DFT results

When the neutral H interstitial in CdHgZn4S6 (No. 156) (36 atoms per supercell) is calculated with r²SCAN (remark: doubtful: the moment doesn't fit the electron count, so bands are partly filled on this k-mesh), the cell spin magnetic moment is 0.881 μ_B and the largest atomic spin magnetic moment is 0.164 μ_B. We ran MS1 on the (1 0 0) face of Nb8Ir (No. 139) (slab thickness = 14.5 Å) (remark: doubtful: it includes the strain energy of another functional's geometry) and found that its surface energy per unit area is 2.88 J/m². We ran GGA-PBEsol on Y substituting for Ca in Ca2Pd9Sb4 (P-3m1) (25% Y) and found that its near-Fermi-level density of states (DOS, window half-width ≈ 0.4 eV) is 0.489 states/eV per atom. When an In atom occupying a Mn lattice site in a sheet of HMnCl3 (1 in every 6 substituted) is calculated with r2SCAN+rVV10 (remark: not the ground state), the cell spin magnetic moment is 26 μ_B and the largest atomic spin magnetic moment is 4.550 μ_B. We ran SevenNet-l3i5 (machine-learned potential) on CaO2 (No. 205) and found that its E_form is -1.94 eV atom⁻¹. In the lab, CaO2 (I4/mmm) shows a formation enthalpy of -157.5 kcal/mol. We ran HSE on the (010) surface of Ag2CdSiS3Te (Cm) (11.8 Å film) and found that its average distance from each atom to its closest neighbor is 2.326 Å, its z_max − z_min of the slab's atomic positions is 11.59 Å and its minimum atomic pair distance r_min is 2.064 Å. We ran r²SCAN on the (1 1 0) face of MnPd4Al5 (No. 123) (slab thickness = 4.3 Å) and found that its largest atomic spin magnetic moment is 4.062 μ_B. When Ti3InN (R-3m) is calculated with GGA-PBEsol, the volume is 14.3 Å³ per atom.